Calculated properties

r2SCAN meta-GGA run on Rb14Si4Te3F24 (R3) finished: bulk modulus = 17 GPa
r2SCAN meta-GGA run on cubic MoNa2O4 (Fd-3m) finished: magnetic moment = 0.00 μB/atom
r2SCAN meta-GGA run on CaTi(BO3)2 (R-3), (10-14) surface, on: cation finished: adsorption energy of NH3 on a metal or metalloid ion = -1.20 eV
r2SCAN meta-GGA run on Al2CaO4-II finished: density = 3.00 g/cm³, energy above competing phases = 10 meV/atom, cohesive energy = 6.26 eV/atom [measured: density 2.98 g/cm³ (printed as relative density)]
r2SCAN meta-GGA run on trigonal As6O25Si5 (P-31c) finished: shear modulus = 51 GPa, Young's modulus = 127 GPa
HSE06 hybrid DFT run on monoclinic Na23Nb8O32 (Cm) finished: calculated band gap = 1.65 eV
GGA-PBEsol run on orthorhombic C3Ti2W2 (Cmmm) finished: volume = 11.0 Å³/atom
r²SCAN+rVV10 run on orthorhombic Ba9Na2O4Sn3 (Cmmm) finished: density = 5.18 g/cm³, energy above competing phases = 40 meV/atom, cohesive energy = 4.07 eV/atom, states at Fermi level = 0.07 per eV per atom
r2SCAN meta-GGA run on monoclinic Lu4N4Zr (C2/m), (20-1) facet finished: surface energy = 1.87 J/m2
r²SCAN+rVV10 run on tetragonal AsCu3Te4 (I-42m) finished: density = 6.18 g/cm³, energy above competing phases = 13 meV/atom, cohesive energy = 3.22 eV/atom, states at Fermi level = 0.28 per eV per atom
HSE06 hybrid DFT run on KBa3Sb2BO3 (P-6m2) finished: calculated band gap = 1.14 eV
HSE06 hybrid DFT run on cubic O8Te3Th (Ia-3) finished: calculated least direct gap = 5.36 eV, density = 5.66 g/cm³, energy above competing phases = 46 meV/atom
HSE06 hybrid DFT run on tetragonal CsSbSr (P4/nmm) finished: calculated band gap = 1.97 eV
r²SCAN+rVV10 run on triclinic As22InMoSe24Te12 (P1) finished: shear modulus = 18 GPa, Young's modulus = 45 GPa
r²SCAN+rVV10 run on tetragonal InNaTa2 (P4/nmm) finished: formation energy = 0.04 eV/atom
r2SCAN meta-GGA run on tetragonal AlNO3Pr2 (I4mm) finished: formation energy = -2.99 eV/atom
r2SCAN meta-GGA run on trigonal O13Sn3Zn10 (P-3m1) finished: formation energy = -1.54 eV/atom
r²SCAN+rVV10 run on WMoSe4 (P-6m2) finished: bulk modulus = 51 GPa
r2SCAN meta-GGA run on HfNbO4 (P21/c), (21-1) surface finished: adsorption energy of whole NH3 in r2SCAN = -1.32 eV
GGA-PBEsol run on Cr3Si-type Mo3Sn, (310) facet finished: surface energy = 2.47 J/m2
r2SCAN meta-GGA run on V9Ru3Au4 (P4mm) finished: bulk modulus = 189 GPa
GGA-PBEsol run on Sr2PbO4 (Pbam) finished: density = 6.85 g/cm³, energy above competing phases = -45 meV/atom
r2SCAN meta-GGA run on Gd15BiO24 (R3) finished: volume = 15.7 Å³/atom
r²SCAN+U run on triclinic Co8O32OsS7 (P1) finished: density = 4.27 g/cm³, energy above competing phases = 103 meV/atom
r²SCAN+rVV10 run on rhombohedral CsCu4Sn2 (R-3m) finished: formation energy = -0.05 eV/atom
r2SCAN meta-GGA run on rhombohedral N5Ti4Zr (R-3m) finished: formation energy = -1.91 eV/atom
r2SCAN meta-GGA run on rhombohedral FeNiTe (R3m) finished: formation energy = 0.03 eV/atom
r²SCAN+rVV10 run on monoclinic Al2GaSb3 (Cc) finished: formation energy = -0.22 eV/atom
r²SCAN+rVV10 run on hexagonal MgNb3S6 (P63/mcm) finished: density = 4.42 g/cm³, cohesive energy = 5.50 eV/atom, states at Fermi level = 0.337 per eV per atom
r²SCAN+rVV10 run on monoclinic F5RbSi (P21) finished: volume = 13.9 Å³/atom
r2SCAN meta-GGA run on Sc3Ti4ReN8 (Cm) finished: bulk modulus = 266 GPa
r2SCAN meta-GGA run on PtTi15O32 (P-4m2) finished: shear modulus = 62 GPa, Young's modulus = 169 GPa